Li₂SrTa₂S₇ [I4/mmm] was studied in MACE-MPA-0 (machine-learned potential) (remark: doubtful: it relaxed to a cell whose proportions differ from the given one's by over 8%), where its E_f equals -1.1 eV per atom. AuAg2In [P-6m2] was studied in DFT (r2SCAN), where its E_f equals 0.0 eV per atom.